DFT results

crystal  symmetry  case  functional  remark  result  experiment
GeSi3C  R-3m  neutral Ge on the Si site (site 1 of 3), 40-atom cell  HSE06  -  D(E) averaged from about 0.4 eV below to about 0.4 eV above E_F 0.030 states/eV per atom  -
CoV3  Pm-3n  substitutional As on the vanadium site, 1 in 24  r2SCAN+rVV10+SOC  -  D(E) averaged from about 0.4 eV below to about 0.4 eV above E_F 0.922 states/eV per atom  -
Sn2ZnNiPt2La3  Amm2  -  GGA-PBEsol  doubtful: the average over energy may be far from the value at the Fermi level itself, and can even change the other way  D(E) averaged from about 0.2 eV below to about 0.2 eV above E_F 0.587 states/eV per atom  -
PtCo2 (110)  I4/mmm  7.4 Å film  HISS  -  calculated bandgap 0.0 eV  -
GaS  Pnnm  (001) surface, 10.9 Å film  AM05  -  calculated bandgap 1.3 eV  bulk GaS (β): band gap = 2.5 eV (indirect)
NbTiPb2O6  P4/mmm  substitutional Ru on the Ti site, 1 in 4  r2SCAN+SOC  -  D(E) averaged from about 0.4 eV below to about 0.4 eV above E_F 0.211 states/eV per atom  -
Hg2Cd3S2Te3 (010)  Cm  4.4 Å film  MS1  doubtful: it includes the strain energy of another functional's geometry  specific surface energy 0.1 J m⁻²  -
CoKCl3  -  (10-10) film, about 12 Å thick (on the ordered crystal's own axes)  HSE06  -  valence band maximum below the vacuum level 6.4 eV  -
1T-VSe2  -  substitutional Pb on the vanadium site, 11.1% Pb  PBEsol+DMFT  -  maximum long-time d-shell magnetic moment in the paramagnetic phase 0.702 μ_B; largest unscreened (instantaneous) d-shell local moment 2.021 μ_B  -
CoTlCl3 (10-10)  P63/mmc  17.6 Å film  r²SCAN  -  valence band maximum below the vacuum level 5.9 eV  -
Ga2NiRhSr  I-4m2  substitutional Co on the Rh site, 1 in 5  PET-OMat-S (machine-learned potential)  -  substitution energy E_sub 1.0 eV  -
RaTe (001)  Fm-3m  10.7 Å film  HSE06  -  valence band maximum below the vacuum level 4.7 eV  -
TlCl (001)  Fm-3m  19.0 Å film  LAK  -  valence band maximum below the vacuum level 5.8 eV  -
MnP4  Cc  -  r2SCAN+rVV10  -  calculated largest energy gap near the Fermi level 0.766 eV; calculated energy of the lowest unoccupied state relative to the highest occupied state 0.766 eV  MnP4 (monoclinic 8-layer (8L), C2/c): band gap = 0.28 eV (single crystal, thermal gap, twice the resistivity activation energy, resistivity vs temperature)
NiScP (010)  Pnma  5.6 Å film  AM05  -  D(E) averaged from about 0.2 eV below to about 0.2 eV above E_F 0.696 states/eV per atom  -
RbK2NbO4  I-42m  (100) surface, 5.9 Å film  r²SCAN  -  valence band maximum below the vacuum level 4.7 eV  -
SnHf2GeO8  Pmmm  -  r²SCAN  -  calculated largest energy gap near the Fermi level 2.277 eV; calculated energy of the lowest unoccupied state relative to the highest occupied state 2.277 eV  -
TlGeF2Br  P21/m  -  LDA  doubtful: it includes the strain energy of another functional's geometry  E_form -1.7 eV atom⁻¹  -
SnCuAg2Se4 (100)  I-42m  5.7 Å film  GGA-PBEsol  -  calculated bandgap 0.0 eV  -
InGa7Al2As2Sb8  Pm  -  r²SCAN  -  calculated bandgap 0.0 eV  -
WMoTe4  Cmm2  sheet, 2 layers  HSE06  -  calculated smallest direct gap 1.459 eV; reciprocal of the direction-averaged inverse hole effective mass 0.464 mₑ  -
Ga3PdNi2Mg3  P-6  -  r2SCAN+rVV10  -  D(E) averaged from about 0.4 eV below to about 0.4 eV above E_F 0.429 states/eV per atom  -
GaNi4Ta (010)  C2/m  15.5 Å film  HSE06  -  calculated bandgap 0.0 eV  -
AlCuNiZr  F-43m  -  PET-OMat-S (machine-learned potential)  without LO-TO splitting  ω_max(Γ) 268 cm⁻¹  -
RhKRb2F6 (110)  Fm-3m  6.3 Å film  r²SCAN  -  EA 2.0 eV  -
GaMg3  Cmcm  -  HSE06  -  calculated bandgap 0.0 eV  -
GaIn5As2Sb4  Pm  -  GGA-PBEsol  -  a-axis length 7.063 angstrom; unit cell dimension b 4.071 angstrom; c-axis length 10.43 angstrom  -
Fe7Co5Ni2  P4/mmm  -  PET-OMat-S (machine-learned potential)  -  E_form 0.0 eV atom⁻¹  -
Cs6Li9S2Br13  Cm  close pair  LDA  doubtful: it includes the strain energy of another functional's geometry  pair interaction energy (negative = attractive) -2.636 eV  -
In4AlAs2Sb3  Imm2  -  N12-SX  -  calculated bandgap 0.5 eV  -
TaMg2N3  C2/c  -  HSEsol  -  calculated bandgap 2.6 eV  -
Fe3C-type Pt3Si (001)  -  11.0 Å film  HSE06  -  calculated bandgap 0.0 eV  -